compound & symmetry & functional & remark & ΔH_mix relative to SrTiO3 (I4/mcm) and SrHfO3 (I4/mcm) [meV/atom] \\
\hline
ordered SrHf0.5Ti0.5O3 & I4/m & SevenNet-0 (machine-learned potential) & doubtful: the cell and its end members may not have kept one structure & 8.221 \\